Calculated properties

NaFe₂IO₆ in #146 by SevenNet-0 (machine-learned potential) -> frequency of the lowest Γ-point optical mode (negative values denote imaginary frequencies) 92.20 cm⁻¹
YAgTe₂ in #164 by DFT (r2SCAN) -> frequency of the lowest Γ-point optical mode (negative values denote imaginary frequencies) 45.03 cm⁻¹
YZnSn₂ in #129 by DFT (PBEsol) -> frequency of the lowest Γ-point optical mode (negative values denote imaginary frequencies) 56.73 cm⁻¹
Ba₂Sc₂O₅ in #123 by DFT (r2SCAN) -> frequency of the lowest Γ-point optical mode (negative values denote imaginary frequencies) 77.75 cm⁻¹